Crystal	Space group	System	Method	Calculated bandgap energy [eV]	expt.
Ru2CoAl3	P4/mmm	(101) surface, 5.6 Å film	r2SCAN	0.00	-
CuSbSe	Pmn21	(100) surface, 3.8 Å film	HSE03	0.62	-
(10-11)-oriented AlB2-type HfB2 surface	P6/mmm	thickness t = 6.4 Å	HSE03	0.00	bulk HfB2 (P6/mmm): band gap 0 eV (a metal, no gap)
HfZrAl	P63/mmc	-	HSE06	0.00	-
BaSrZrTaO6	F-43m	-	SG4	0.00	-
ZrSi2	P21/m	-	HSE06	0.00	ZrSi2 (phase not stated): band gap 0 eV (metallic, no gap)
Zn3Sb2O6	P21/c	-	DD-RSH-CAM	5.19	-
Sc2Te3	R-3	-	CAM-B3LYP	3.41	-
LaMnAl3	Pm-3m	-	M06-SX	0.00	-
RbCuF3	-	slab cut parallel to the (100) plane, ≈12-Å-thick layer	PBEsol	0.00	-
Pd2ZnIn2	P4/mbm	-	HSE06	0.00	-
Sc3AlTe6	R-3	-	r2SCAN	0.48	-
Ag4Hf2S4TeSe	Cm	-	LDA	0.92	-
Cs2Cd2Br5Cl	I4/mmm	-	HSE06@PBE	1.88	-
MgHg3S3Se	R3m	-	HSE06	0.49	-
AgAlSnSe4	Imma	-	OFR2	0.15	AgAlSnSe4 (tetragonal): band gap 1.85 eV
GeSiS3	P21/c	-	HISS	3.20	-
Y5RhAu4	P4/mmm	(110) surface, 10.0 Å film	HSE06	0.00	-
(001)-oriented In2HfCl2Br4 surface	C2/m	thickness t = 11.9 Å	HISS	4.11	-
La3Co2Ge4	C2/m	-	HSE06	0.00	-
Sn3TiTe8	R-3m	-	SCAN+rVV10	0.00	-
(100)-oriented AuAsO4 surface	I-4	thickness t = 6.0 Å	HSEsol+SOC	3.30	-
Pd8Al	-	(001) film, about 8 Å thick, with Si for the outermost Al	HSE06	0.00	-
MgTe	-	(010) film, about 14 Å thick, with S for the outermost Te	HSE12	2.96	-